DFT (r2SCAN) predicts that a Zn atom (with a share of the trapped electrons; neighbours O at 1.91 and 1.93 Å; nearest metal In at 2.62 Å; 4.95 Å from the defect) at interstitial H (charge -1; as a hydroxyl; nearest metals In at 2.6 Å, Zn at 2.6 Å, Ga at 2.7 Å, Ga at 2.8 Å and In at 3.0 Å) in amorphous InGaZnO4 (remark: a learned potential made the glass; metals trap two of the electrons, and in HSE06 such forms are almost never as stable as charge +1; includes a lasting rearrangement of the glass) has a gain ΔN<sub>s</sub> in sphere-integrated s-state occupation, referenced to the same atom in the defect-free system of 0.08.